First-principles data

[r2SCAN on HSE06 geometries] 4H-SiC, silicon-site vanadium paired with carbon-site boron, 4H polytype, charge -1, spin 1/2, on the quasi-cubic site of C and the quasi-cubic site of Si, about Cs symmetry, nucleus: Si with 4 C at 1.85 to 1.89 Å, 3.1 Å from the atom with the most spin, mean of 2 alike (remark: a mean over unlike nuclei or directions; sensitive to the k-mesh; the isotropic part lacks core polarization): ²⁹Si isotropic hyperfine coupling constant = -34.5 MHz, axial spin-dipolar term b of the ²⁹Si A-tensor (A∥ = a_iso + 2b) = -1.75 MHz
[DD-PBE0 on HSE06 geometries] Si, zinc-bismuth pair (Zn_Si–Bi_Si), charge 0, spin 1/2, about Cs symmetry, nucleus: Si with 3 Si at 2.33 to 2.35 Å and 1 Bi at 2.63 Å, 6.25 Å from the atom with the most spin (remark: probably depends on the cell's size; the isotropic part lacks core polarization): ²⁹Si isotropic hyperfine coupling constant = -1.40 MHz, axial spin-dipolar term b of the ²⁹Si A-tensor (A∥ = a_iso + 2b) = -3.28 MHz